At the SevenNet-0 (machine-learned potential) level, Pt4Ru4Mo4W3Ta in Immm, no. 71 shows an isotropic aggregate VS of 1.801 km s⁻¹ and a θD from the mean sound velocity of 244.2 K.

According to MS0, the (11-20) surface of Hf6SnC in R-3 (12.7 Å film) (remark: doubtful: it includes the strain energy of another functional's geometry) has a surface formation energy of 1.99 J/m².

According to r2SCAN, CuAuBa2(11-20) in R3m, no. 160 (6.8 Å thin film) has a work function of 2.56 eV.

According to SevenNet-0 (machine-learned potential), neutral In_i in In2PtHf6 in P-62m, no. 189 (relative to the pure elements, supercell of 27 atoms) has an energy of formation of 3.26 eV.